Calculated properties

When thortveitite-type Co$_2$As$_2$O$_7$(110) surface (9.9 Å film) is calculated with HISS, the largest spin moment on one atom is 2.749 μB. We ran r2SCAN meta-GGA on intermetallic LaRhGa(11-20) surface (P6$_3$/mmc) (4.4 Å film) (remark: doubtful) and found that its density of states within about 0.2 eV of the Fermi level is 0.665 states/eV per atom. When K substituting for Rb in Rb2LiInF6 (Fm-3m) (1 in 8) is calculated with r2SCAN meta-GGA, the substitution energy is 0.00 eV. When ordered CdSn$_{0.5}$Si$_{0.5}$P$_2$(100) surface (I-4) (11.5 Å film) is calculated with MS1 (remark: doubtful: it includes the strain energy of another functional's geometry), the surface energy is 0.82 J/m².